Calculated properties

At the r²SCAN level, the Mg-Au-Bi compound MgAu5Bi (P4/mmm) shows a distance between nearest gold atoms of 2.86 angstrom, a closest Mg–Au contact distance of 2.86 angstrom and a closest Au–Bi contact distance of 3.04 angstrom. According to r2SCAN+rVV10, the barium gold antimonide BaAuSb (P-6m2) has a closest Au–Sb contact distance of 2.74 angstrom and a closest Ba–Au contact distance of 3.62 angstrom. At the r²SCAN level, the magnesium zinc iridium oxide Mg2ZnIrO6 (R3) shows a closest Ir–O contact distance of 1.91 angstrom, a closest Zn–O contact distance of 1.97 angstrom and a closest Mg–O contact distance of 2.01 angstrom. At the r2SCAN+rVV10 level, the cesium actinium scandium sulfide Cs3Ac2ScS6 (C2/m) shows a closest Sc–S contact distance of 2.68 angstrom, a closest Ac–S contact distance of 2.98 angstrom and a closest Cs–S contact distance of 3.44 angstrom. At the r²SCAN level, the Zr-Rh-In compound Zr5Rh6In (Immm) shows a closest Zr–Rh contact distance of 2.77 angstrom and a closest Rh–In contact distance of 2.87 angstrom. At the r²SCAN level, TiTa2Rh (P4mm) shows a closest Ta–Rh contact distance of 2.75 angstrom, a closest Ti–Rh contact distance of 2.75 angstrom and a closest Ti–Ta contact distance of 2.78 angstrom. According to r²SCAN, the Ca-La-Zn compound CaLa2Zn (P4mm) has a closest Ca–Zn contact distance of 3.18 angstrom, a closest La–Zn contact distance of 3.22 angstrom and a distance between nearest lanthanum atoms of 3.71 angstrom. According to r2SCAN+rVV10, La2SI2 (R-3m) has a closest La–S contact distance of 2.90 angstrom and a closest La–I contact distance of 3.27 angstrom. At the r²SCAN level, the dysprosium silver germanide DyAgGe (P-62m) shows a closest Ag–Ge contact distance of 2.71 angstrom and a closest Dy–Ge contact distance of 2.96 angstrom. According to r²SCAN, the lanthanum rhodium platinum antimonide LaRhPtSb2 (P4/nmm) has a closest Pt–Sb contact distance of 2.62 angstrom, a closest Rh–Sb contact distance of 2.66 angstrom and a closest La–Rh contact distance of 3.42 angstrom. According to r2SCAN+rVV10, the potassium neptunium vanadium selenide K3Np2VSe6 (C2/m) has a closest V–Se contact distance of 2.74 angstrom, a closest Np–Se contact distance of 2.89 angstrom and a closest K–Se contact distance of 3.23 angstrom. At the r²SCAN level, FrK4F5 (C2/m) shows a closest K–F contact distance of 2.59 angstrom and a closest Fr–F contact distance of 2.92 angstrom.